Calculated properties

r2SCAN meta-GGA run on Hf2TaNbGe2 in Immm, (001) surface, 22.0 Å film finished: work function = 3.1 eV
r2SCAN meta-GGA run on La2BiTe in I41/amd, (101) surface, 11.6 Å film finished: work function = 3.2 eV
HSE06 hybrid DFT run on TiV2Mo in Fm-3m, (110) surface, 8.6 Å film finished: work function = 4.6 eV
HSE03 run on tetragonal Al₅Ni₄Rh(110) in P4/mmm, No. 123, 8.2 Å slab finished: work function = 4.8 eV